Calculated properties

PET-MAD-S 1.6 (machine-learned potential) gives Cd1 F6 Li1 Rb1 (P312, No. 149) a shear modulus (VRH average) of 11.41 GPa, a Young's modulus (Voigt–Reuss–Hill average) of 29.70 GPa, a second-order elastic constant C11 of 41.88 GPa, a second-order elastic constant C12 of 19.95 GPa, a second-order elastic constant C13 of 15.54 GPa and a second-order elastic constant C33 of 39.78 GPa.
DFT-PBEsol gives Ag1 Ga1 Ge1 S3 Se1 (P1, No. 1) a shear modulus (VRH average) of 19.11 GPa, a Young's modulus (Voigt–Reuss–Hill average) of 49.02 GPa, a Hill-averaged Poisson ratio of 0.283, a v_L (polycrystal) of 3.767 km s⁻¹ and a speed of sound (shear waves, polycrystal) of 2.073 km s⁻¹.
SevenNet-l3i5 (machine-learned potential) predicts that O2 Pt1 Rb2 (Immm, No. 71) has a shear modulus (VRH average) of 18.64 GPa, a Young's modulus (Voigt–Reuss–Hill average) of 49.19 GPa, a Hill-averaged Poisson ratio of 0.320, a v_L (polycrystal) of 3.234 km s⁻¹, a speed of sound (shear waves, polycrystal) of 1.665 km s⁻¹ and a Debye temperature from elastic constants of 205.7 K.
PET-OMat-S (machine-learned potential) gives Ag1 Be1 Cu1 Sn1 Te4 (I4̄, No. 82) a shear modulus (VRH average) of 16.36 GPa, a Young's modulus (Voigt–Reuss–Hill average) of 43.79 GPa, a highest Γ-point phonon frequency of the simulation cell of 438.6 cm^-1, an E_mix (ref. BeCu₂SnTe₄ and BeAg₂SnTe₄, both I4̄2m) of 3.055 meV/atom, a Hill-averaged Poisson ratio of 0.338 and a v_L (polycrystal) of 3.412 km s⁻¹.